N2H4 adsorbed on the Mo(110) surface precovered with 1.7 × 10^14 (CH3)3CN/cm², cell cross-section 1.75 nm^2
functional: RPBE//rev-vdW-DF2
remark: the same calculation in rev-vdW-DF2 missed its lab check on clean surfaces; the clean surface's cell may differ in width
adsorption energy relative to that on the clean surface (positive = destabilized): 0.13 eV